DFT results

| crystal | system | theory | remark | result |
|---|---|---|---|---|
| an isolated pair of neutral Co and Xe atoms | lowest electronic state found, spin-unrestricted | scalar-relativistic r²SCAN | spin-contaminated, so the true ground state's may differ | N_α − N_β at R = 2 Å 1 |
| fluorine–tantalum neutral-atom pair in isolation | most stable electronic state found within the spin-unrestricted approach | scalar-relativistic CCSD(T) | unlike r2SCAN's | N_α − N_β at R = 0.9 Å 2; N_α − N_β at R = 1 Å 2; N_α − N_β at R = 1.1 Å 2; N_α − N_β at R = 1.2 Å 2; N_α − N_β at R = 1.3 Å 2; N_α − N_β at R = 1.4 Å 2 |
| osmium–platinum neutral-atom pair in isolation | most stable electronic state found within the spin-unrestricted approach | scalar-relativistic r²SCAN | - | N_α − N_β at R = 1.6 Å 0.00; N_α − N_β at R = 1.8 Å 4; N_α − N_β at R = 2 Å 4; N_α − N_β at R = 2.2 Å 4 |
| an isolated pair of neutral B and Cr atoms | lowest electronic state found, spin-unrestricted | scalar-relativistic r²SCAN | spin-contaminated, so the true ground state's may differ | N_α − N_β at R = 1.5 Å 3 |
| argon–calcium neutral-atom pair in isolation | most stable electronic state found within the spin-unrestricted approach | scalar-relativistic r²SCAN | - | N_α − N_β at R = 4 Å 0.00 |
| sodium–manganese neutral-atom pair in isolation | most stable electronic state found within the spin-unrestricted approach | scalar-relativistic r²SCAN | spin-contaminated, so the true ground state's may differ | N_α − N_β at R = 1.4 Å 4; N_α − N_β at R = 1.5 Å 4; N_α − N_β at R = 1.6 Å 4; N_α − N_β at R = 1.8 Å 4; N_α − N_β at R = 2 Å 4; N_α − N_β at R = 2.2 Å 4 |
| an isolated pair of neutral O and Mo atoms | lowest electronic state found, spin-unrestricted | scalar-relativistic MP2 | unlike r2SCAN's | N_α − N_β at R = 0.8 Å 0.00; N_α − N_β at R = 1.5 Å 2 |
| technetium–tellurium neutral-atom pair in isolation | most stable electronic state found within the spin-unrestricted approach | scalar-relativistic r²SCAN | - | N_α − N_β at R = 1.4 Å 1; N_α − N_β at R = 1.5 Å 1; N_α − N_β at R = 1.6 Å 1; N_α − N_β at R = 1.8 Å 5; N_α − N_β at R = 2 Å 5; N_α − N_β at R = 2.2 Å 5 |
| germanium–lanthanum neutral-atom pair in isolation | most stable electronic state found within the spin-unrestricted approach | scalar-relativistic r²SCAN | - | N_α − N_β at R = 1.3 Å 1; N_α − N_β at R = 1.4 Å 1; N_α − N_β at R = 1.5 Å 1; N_α − N_β at R = 1.6 Å 1; N_α − N_β at R = 1.8 Å 1; N_α − N_β at R = 2 Å 1 |
| an isolated pair of neutral Cl and Tc atoms | lowest electronic state found, spin-unrestricted | scalar-relativistic MP2 | unlike r2SCAN's | N_α − N_β at R = 1.3 Å 0.00; N_α − N_β at R = 1.4 Å 0.00 |
| silver–lanthanum neutral-atom pair in isolation | most stable electronic state found within the spin-unrestricted approach | scalar-relativistic Hartree-Fock | unlike r2SCAN's | N_α − N_β at R = 0.6 Å 4; N_α − N_β at R = 0.7 Å 4 |
| an isolated pair of neutral Sn and Hg atoms | lowest electronic state found, spin-unrestricted | scalar-relativistic PBE0 | unlike r2SCAN's | N_α − N_β at R = 0.4 Å 0.00 |
| copper–molybdenum neutral-atom pair in isolation | most stable electronic state found within the spin-unrestricted approach | scalar-relativistic Hartree-Fock | unlike r2SCAN's | N_α − N_β at R = 1.3 Å 5 |
| cobalt–rubidium neutral-atom pair in isolation | most stable electronic state found within the spin-unrestricted approach | scalar-relativistic Hartree-Fock | unlike r2SCAN's | N_α − N_β at R = 1.3 Å 2; N_α − N_β at R = 1.4 Å 2; N_α − N_β at R = 1.5 Å 2; N_α − N_β at R = 1.6 Å 2 |
| hafnium–platinum neutral-atom pair in isolation | most stable electronic state found within the spin-unrestricted approach | scalar-relativistic r²SCAN | - | N_α − N_β at R = 0.45 Å 2; N_α − N_β at R = 0.5 Å 0.00; N_α − N_β at R = 0.6 Å 2; N_α − N_β at R = 0.7 Å 4; N_α − N_β at R = 0.9 Å 2; N_α − N_β at R = 1 Å 2 |
| an isolated pair of neutral Ar and Zr atoms | lowest electronic state found, spin-unrestricted | scalar-relativistic CCSD(T) | unlike r2SCAN's | N_α − N_β at R = 2.4 Å 2; N_α − N_β at R = 2.6 Å 2; N_α − N_β at R = 2.8 Å 2; N_α − N_β at R = 3 Å 2 |
| silicon–chlorine neutral-atom pair in isolation | most stable electronic state found within the spin-unrestricted approach | scalar-relativistic Hartree-Fock | unlike r2SCAN's | N_α − N_β at R = 0.5 Å 1 |
| an isolated pair of neutral B and Ni atoms | lowest electronic state found, spin-unrestricted | scalar-relativistic Hartree-Fock | unlike r2SCAN's | N_α − N_β at R = 0.6 Å 3 |
| iron–tantalum neutral-atom pair in isolation | most stable electronic state found within the spin-unrestricted approach | scalar-relativistic ωB97M-V | unlike r2SCAN's | N_α − N_β at R = 0.4 Å 3; N_α − N_β at R = 0.7 Å 1 |
| selenium–cadmium neutral-atom pair in isolation | most stable electronic state found within the spin-unrestricted approach | scalar-relativistic r²SCAN | - | N_α − N_β at R = 1.6 Å 0.00; N_α − N_β at R = 1.8 Å 0.00; N_α − N_β at R = 2 Å 0.00; N_α − N_β at R = 2.2 Å 0.00; N_α − N_β at R = 2.4 Å 0.00 |
| rubidium–strontium neutral-atom pair in isolation | most stable electronic state found within the spin-unrestricted approach | scalar-relativistic r²SCAN | spin-contaminated, so the true ground state's may differ | N_α − N_β at R = 1.3 Å 1 |
| an isolated pair of neutral As and Pb atoms | lowest electronic state found, spin-unrestricted | scalar-relativistic ωB97M-V | unlike r2SCAN's | N_α − N_β at R = 0.4 Å 3; N_α − N_β at R = 0.5 Å 1; N_α − N_β at R = 0.6 Å 1 |
| cobalt–cadmium neutral-atom pair in isolation | most stable electronic state found within the spin-unrestricted approach | scalar-relativistic Hartree-Fock | unlike r2SCAN's | N_α − N_β at R = 1.8 Å 5; N_α − N_β at R = 2 Å 5 |
| helium–boron neutral-atom pair in isolation | most stable electronic state found within the spin-unrestricted approach | scalar-relativistic r²SCAN | - | N_α − N_β at R = 1.2 Å 1; N_α − N_β at R = 1.3 Å 1; N_α − N_β at R = 1.4 Å 1; N_α − N_β at R = 1.5 Å 1; N_α − N_β at R = 1.6 Å 1; N_α − N_β at R = 1.8 Å 1 |